DFT results

Q: What does DFT-r2SCAN give for cubic Cl6 Cs1 Pt1 Rb1 in F-43m (remark: doubtful: it includes the strain energy of another functional's geometry)?
A: The energy of mixing from Rb2PtCl6 and Cs2PtCl6 in the Fm-3m structure is 3.260 meV/atom.